| compound | space group | theory | remark | energy relative to the P-1 (form 1) structure [meV/atom] |
|---|---|---|---|---|
| tetragonal SrC₂ | I4/mmm | DFT (r2SCAN) | doubtful: it includes the strain energy of another functional's geometry | -0.600 |